First-principles data

Formula & Space group & System & Method & Remark & Result & observed \\
\hline
spinel nickel germanate & - & - & GGA-PBEsol & - & arithmetic mean of the Voigt and Reuss shear moduli 75.01 GPa; Hill-averaged Young's modulus 200.7 GPa; elastic tensor component C$_{11}$ 303.2 GPa; elastic tensor component C$_{12}$ 158.1 GPa; elastic tensor component C$_{44}$ 76.70 GPa; maximum site-projected spin moment 1.562 μ_B & ordered moment = 2.2 μB (cubic, for Ni, 4.2 K) \\
orthorhombic NiFe$_5$Mn$_2$ & Imm2 & - & MEAM (force field) & - & arithmetic mean of the Voigt and Reuss shear moduli 43.83 GPa; Hill-averaged Young's modulus 120.8 GPa; VRH Poisson's ratio 0.378; polycrystalline P-wave velocity 5.329 km/s; isotropic aggregate V$_S$ 2.364 km/s; Debye temperature (elastic) 348.4 K & - \\
trigonal Pb$_2$SrTe$_3$ & P-3m1 & - & PET-OMat-S (machine-learned potential) & - & arithmetic mean of the Voigt and Reuss shear moduli 19.81 GPa; Hill-averaged Young's modulus 50.43 GPa; elastic tensor component C$_{11}$ 60.98 GPa; elastic tensor component C$_{12}$ 19.46 GPa; elastic tensor component C$_{13}$ 29.37 GPa; elastic tensor component C$_{33}$ 54.58 GPa & - \\
monoclinic HgAu$_2$SiS$_3$Se & Cm & - & MACE-MPA-0 (machine-learned potential) & doubtful: it relaxed to a cell whose proportions differ from the given one's by over 8% & arithmetic mean of the Voigt and Reuss shear moduli 7.67 GPa; Hill-averaged Young's modulus 20.52 GPa; VRH Poisson's ratio 0.339; polycrystalline P-wave velocity 2.186 km/s; isotropic aggregate V$_S$ 1.080 km/s; Debye temperature (elastic) 123.1 K & - \\
Nb4CuTe8 & F-43m & - & PET-OMat-S (machine-learned potential) & - & arithmetic mean of the Voigt and Reuss shear moduli 14.36 GPa; Hill-averaged Young's modulus 39.85 GPa; elastic tensor component C$_{11}$ 92.23 GPa; elastic tensor component C$_{12}$ 42.78 GPa; elastic tensor component C$_{44}$ 9.81 GPa; VRH Poisson's ratio 0.388 & - \\
monoclinic Ga$_2$Ir & C2/m & - & MACE-MPA-0 (machine-learned potential) & - & arithmetic mean of the Voigt and Reuss shear moduli 53.61 GPa; Hill-averaged Young's modulus 140.4 GPa; VRH Poisson's ratio 0.310; polycrystalline P-wave velocity 4.084 km/s; isotropic aggregate V$_S$ 2.144 km/s; Debye temperature (elastic) 284.9 K & - \\
orthorhombic Ni$_4$V$_3$Ta & Pmm2 & - & PET-OMat-S (machine-learned potential) & - & arithmetic mean of the Voigt and Reuss shear moduli 68.47 GPa; Hill-averaged Young's modulus 184.1 GPa; VRH Poisson's ratio 0.345; polycrystalline P-wave velocity 5.572 km/s; isotropic aggregate V$_S$ 2.713 km/s; Debye temperature (elastic) 389.1 K & - \\
Ca2ZnSeO6 & R-3 & - & GGA-PBEsol & - & arithmetic mean of the Voigt and Reuss shear moduli 44.01 GPa; Hill-averaged Young's modulus 120.0 GPa; VRH Poisson's ratio 0.363; polycrystalline P-wave velocity 6.492 km/s; isotropic aggregate V$_S$ 3.008 km/s & - \\
tetragonal Sc$_2$LaMg$_3$ & P4/mmm & - & SevenNet-l3i5 (machine-learned potential) & doubtful: it relaxed to a cell whose proportions differ from the given one's by over 8% & arithmetic mean of the Voigt and Reuss shear moduli 14.74 GPa; Hill-averaged Young's modulus 39.83 GPa; elastic tensor component C$_{11}$ 48.79 GPa; elastic tensor component C$_{12}$ 42.55 GPa; elastic tensor component C$_{13}$ 41.47 GPa; elastic tensor component C$_{33}$ 54.20 GPa & - \\
cubic Cs$_3$SO$_4$F & P-43m & - & GGA-PBEsol & - & arithmetic mean of the Voigt and Reuss shear moduli 12.04 GPa; Hill-averaged Young's modulus 31.39 GPa; elastic tensor component C$_{11}$ 42.52 GPa; elastic tensor component C$_{12}$ 18.66 GPa; elastic tensor component C$_{44}$ 12.12 GPa & - \\
orthorhombic PdPtSi & Pnma & - & PET-OMAD-S (machine-learned potential) & - & arithmetic mean of the Voigt and Reuss shear moduli 43.02 GPa; Hill-averaged Young's modulus 120.6 GPa; VRH Poisson's ratio 0.402; polycrystalline P-wave velocity 4.526 km/s; isotropic aggregate V$_S$ 1.832 km/s; Debye temperature (elastic) 254.8 K & - \\
tetragonal TaScSr$_2$O$_6$ & P4/mmm & - & GGA-PBEsol & - & arithmetic mean of the Voigt and Reuss shear moduli 93.71 GPa; Hill-averaged Young's modulus 236.6 GPa; elastic tensor component C$_{11}$ 362.3 GPa; elastic tensor component C$_{12}$ 80.40 GPa; elastic tensor component C$_{13}$ 75.35 GPa & - \\
trigonal ZnCd$_2$Te$_3$ & P3m1 & - & r²SCAN & - & arithmetic mean of the Voigt and Reuss shear moduli 16.74 GPa; Hill-averaged Young's modulus 44.46 GPa; elastic tensor component C$_{11}$ 67.94 GPa; elastic tensor component C$_{12}$ 30.66 GPa; elastic tensor component C$_{13}$ 28.10 GPa & - \\
tetragonal Ni$_3$PdPt$_3$Fe$_7$ & P4mm & on the lattice of Fe7Co3PdNi3 & PET-OMat-S (machine-learned potential) & - & arithmetic mean of the Voigt and Reuss shear moduli 111.3 GPa; Hill-averaged Young's modulus 296.8 GPa; elastic tensor component C$_{11}$ 403.9 GPa; elastic tensor component C$_{12}$ 183.8 GPa; elastic tensor component C$_{13}$ 287.2 GPa; elastic tensor component C$_{33}$ 398.8 GPa & - \\
tetragonal ZnGeTe$_2$ & P4/mmm & - & PET-OMAD-S (machine-learned potential) & - & arithmetic mean of the Voigt and Reuss shear moduli 31.30 GPa; Hill-averaged Young's modulus 79.64 GPa; elastic tensor component C$_{11}$ 96.22 GPa; elastic tensor component C$_{12}$ 53.49 GPa; elastic tensor component C$_{13}$ 24.29 GPa; elastic tensor component C$_{33}$ 128.3 GPa & - \\
monoclinic Al$_8$Ta$_2$W & C2/m & - & PET-MAD-S 1.6 (machine-learned potential) & - & arithmetic mean of the Voigt and Reuss shear moduli 95.07 GPa; Hill-averaged Young's modulus 231.2 GPa; VRH Poisson's ratio 0.216; polycrystalline P-wave velocity 5.933 km/s; isotropic aggregate V$_S$ 3.572 km/s; Debye temperature (elastic) 472.4 K & - \\